Computed values

Task: estimate the DFT-PBEsol result for a neutral Nb vacancy in Nb2RuIr9 in P4/mmm (48-atom cell).
Answer: density of states within about 0.4 eV of the Fermi level 0.729 states/eV per atom

Q: What does MS0 give for a neutral Sn monovacancy (VSn) in tetragonal SnPt6Mg in No. 123 (32-atom cell)?
A: The density of states within about 0.4 eV of the Fermi level is 0.672 states/eV per atom.

Q: What does BLYP give for La at the Sr position (LaSr) (site 2 of 2) in trigonal Al2NbSr3O9 in No. 164 (16.7% La)?
A: The density of states within about 0.4 eV of the Fermi level is 0.299 states/eV per atom.

Task: estimate the hybrid DFT (HSE06) result for Si at the Sn position (SiSn) in Heusler SnRu2Zr (1 in 8).
Answer: density of states within about 0.4 eV of the Fermi level 0.053 states/eV per atom